Q: What does r²SCAN-D4/SMD//B3LYP-D4 give for the Si(OH)F$_2$-NHSiH$_3$ + HF reaction in water (Si–N bond breaking, silicon nitride cluster model) (3 additional explicit water molecules, 1 M etchant, associative mechanism) (remark: this method missed its lab check; ωB97M-V's Si-N barriers are far below those from measured etch rates)?
A: The Gibbs energy barrier at 25 °C (largest rise from the reactants or any minimum reached first) is 27.8 kJ/mol and the log10 of the Eyring rate per bond in s⁻¹ (25 °C, 1 mol/L of etchant) is 7.9.

Task: estimate the PBE0-D3(BJ)/SMD//B3LYP-D4 result for the aqueous cleavage of the Sn-O bond of Sn(OH)3-OSn(OH)2CH3 (a cluster model of a tin-oxo resist) by H2O2 (keeping its O-O bond) (extra explicit waters: 3, etchant: 1 M, path: new group binds to the metal first) (remark: this method missed its lab check; rough, as its top isn't a saddle; the metal has fewer neighbors than in many solids, so may react far more easily than its film; the metal may hold too few waters; ωB97M-V's barriers on metals are below measured ones; forms with a further bridge, which can be much lower, were left out).
Answer: Gibbs energy barrier at 25 °C (largest rise from the reactants or any minimum reached first) 41.1 kJ/mol and log10 of the Eyring rate per bond in s⁻¹ (25 °C, 1 mol/L of etchant) 5.6